Calculated properties

When AgMg3PdVO4(PO4)2 (C2/c) is calculated with r2SCAN+rVV10, the volume is 11.2 Å^3/atom.